Calculated properties

| Compound | Symmetry | Functional | Computed band gap Eg [eV] |
|---|---|---|---|
| ScIn2Ga4AlAs8 | Pm | GW (G₀W₀@r²SCAN) | 0.97 |